Simulation summary

scheelite SrWO4 (space group I41/a), uniaxial [001] strain of +2.4% by mBJ (remark: doubtful) → electron effective mass 4.38 m_0